DFT results

formula	symmetry	system	functional	r2SCAN E<sub>ads</sub>(H<sub>2</sub>O, molecular) [eV]
Al<sub>23</sub>VTe<sub>14</sub>S<sub>22</sub> (0 1 0)	P1	-	r2SCAN meta-GGA	-1.61
Ti2Se3S	R-3m	(01-12) surface	r2SCAN meta-GGA	-0.75
Li<sub>6</sub>Nb<sub>7</sub>O<sub>14</sub> (0001)	P6<sub>3</sub>/m	-	r2SCAN meta-GGA	-0.91
Ta<sub>2</sub>WPd (0 0 1)	P4/nmm	-	r2SCAN meta-GGA	-0.46
CaY<sub>3</sub>Sb<sub>4</sub>S<sub>12</sub> (1 0 0)	Pm	-	r2SCAN meta-GGA	-0.83
Hf<sub>8</sub>Cu<sub>5</sub>Pb<sub>2</sub> (0 1 0)	Cmmm	-	r2SCAN meta-GGA	-0.06
CoNi<sub>2</sub>Si<sub>6</sub> (0001)	P-3m1	-	r2SCAN meta-GGA	-0.18
Hf<sub>11</sub>Au<sub>6</sub>N<sub>6</sub> (0 1 0)	Cmcm	-	r2SCAN meta-GGA	-1.17
Sc<sub>2</sub>RhAu<sub>2</sub> (0 0 1)	I4/mmm	-	r2SCAN meta-GGA	-0.24
LiNi<sub>2</sub>Ge<sub>2</sub> (11-20)	P-3m1	-	r2SCAN meta-GGA	-0.74
V36Au12C25	P31m	(0001) surface	r2SCAN meta-GGA	-0.25
Pd<sub>13</sub>Tl<sub>3</sub> (0 1 0)	Amm2	-	r2SCAN meta-GGA	-0.48
NaZnGe (0 0 1)	P4/nmm	-	r2SCAN meta-GGA	-0.50
Hf<sub>3</sub>Si<sub>2</sub>N<sub>2</sub> (10-10)	P6<sub>3</sub>/mmc	-	r2SCAN meta-GGA	-0.97
PtCd<sub>4</sub> (1 1 0)	Im-3m	-	r2SCAN meta-GGA	-0.33
Mg<sub>2</sub>In<sub>12</sub>Sn<sub>10</sub>PTe<sub>23</sub> (1 0 3)	Imm2	-	r2SCAN meta-GGA	-0.81
V<sub>2</sub>RuPd (0 0 1)	P4/nmm	-	r2SCAN meta-GGA	-0.32
Pt<sub>3</sub>Al (1 0 1)	I4/mcm	-	r2SCAN meta-GGA	-0.62
NiPd<sub>4</sub>Pt<sub>8</sub>Al (1 1 7)	Amm2	-	r2SCAN meta-GGA	-0.69
TaW<sub>2</sub>Pd (0 0 1)	P4/nmm	-	r2SCAN meta-GGA	-0.48
NiPt<sub>5</sub>GaAl (1 1 2)	P4/mmm	-	r2SCAN meta-GGA	-0.62
pentavanadium octasulfide (20-21)	P3m1	-	r2SCAN meta-GGA	-0.76
Ni<sub>5</sub>Cu<sub>2</sub>Zn<sub>6</sub> (1 1 0)	I-43m	-	r2SCAN meta-GGA	-0.54
TaMo<sub>3</sub>Au<sub>2</sub> (0 0 1)	P2<sub>1</sub>/m	-	r2SCAN meta-GGA	-0.25